Simulation summary

r2SCAN run on beta-cobalt monoaluminide (remark: doubtful) finished: average band velocity magnitude at EF = 2.980 10⁵ m/s
PBE run on PbCuTe2 (space group P4/mmm) (remark: doubtful) finished: average band velocity magnitude at EF = 4.927 10⁵ m/s
LDA run on PbSnP2 (space group P-6m2) finished: average band velocity magnitude at EF = 6.981 10⁵ m/s
PBE+D3(BJ) run on alpha′-Ag3In (space group Pm-3m) finished: average band velocity magnitude at EF = 12.14 10⁵ m/s
PBE run on FeCoPdNi (space group Pmmm) (remark: doubtful) finished: average band velocity magnitude at EF = 3.693 10⁵ m/s
AM05 run on NaAs (space group P4/mmm) (remark: doubtful) finished: average band velocity magnitude at EF = 9.839 10⁵ m/s
PBEsol run on L12 Ni3Ge finished: average band velocity magnitude at EF = 1.627 10⁵ m/s, directionally averaged bare plasma frequency = 1.776 eV, direction-averaged ρλ = 25.48 10⁻¹⁶ Ω m²
PBEsol run on PbNbCSn (space group P3m1), in the PbTiCSn lattice (remark: doubtful) finished: average band velocity magnitude at EF = 3.546 10⁵ m/s